NiIrCu2 (P4mm); r²SCAN; lightness in the CIE L*a*b* color space: 87; a*: 0.00; CIELAB b* (+ yellow, − blue): 5; chroma C*: 5
B1 PuSb; r²SCAN+rVV10; lightness in the CIE L*a*b* color space: 67; a*: 2; CIELAB b* (+ yellow, − blue): 6; chroma C*: 6
tetragonal La$_{5}$Ru$_{2}$Ge (I4/mcm); r²SCAN; lightness in the CIE L*a*b* color space: 81; a*: -2; CIELAB b* (+ yellow, − blue): 2; chroma C*: 2
rhombohedral Zn$_{7}$Ga$_{6}$ (R$\bar{3}$m); r²SCAN; lightness in the CIE L*a*b* color space: 95; a*: 0.00; CIELAB b* (+ yellow, − blue): 1; chroma C*: 1
NbW5Mo6 (Immm); r²SCAN; lightness in the CIE L*a*b* color space: 79; a*: 2; CIELAB b* (+ yellow, − blue): -2; chroma C*: 3
tetragonal CaYCo$_{4}$Ge$_{4}$ (P4/mmm); r²SCAN; lightness in the CIE L*a*b* color space: 71; a*: 2; CIELAB b* (+ yellow, − blue): -3; chroma C*: 4
monoclinic TiMo$_{4}$Al (C2/m); r²SCAN; lightness in the CIE L*a*b* color space: 80; a*: 0.00; CIELAB b* (+ yellow, − blue): 0.00; chroma C*: 0.00
tetragonal Hf$_{4}$CO (I4$_{1}$md); r²SCAN; lightness in the CIE L*a*b* color space: 71; a*: 1; CIELAB b* (+ yellow, − blue): 3; chroma C*: 3
Y3MgRhIr2Sn2 (Amm2); r²SCAN; lightness in the CIE L*a*b* color space: 75; a*: -1; CIELAB b* (+ yellow, − blue): -3; chroma C*: 3
hexagonal MgAuGa (P$\bar{6}$2m); r²SCAN; lightness in the CIE L*a*b* color space: 84; a*: 2; CIELAB b* (+ yellow, − blue): 1; chroma C*: 3
CaYSi4 (Immm); r²SCAN; lightness in the CIE L*a*b* color space: 83; a*: 2; CIELAB b* (+ yellow, − blue): 10; chroma C*: 10
TiV8Mo3 (P3m1); r²SCAN; lightness in the CIE L*a*b* color space: 82; a*: -1; CIELAB b* (+ yellow, − blue): 1; chroma C*: 1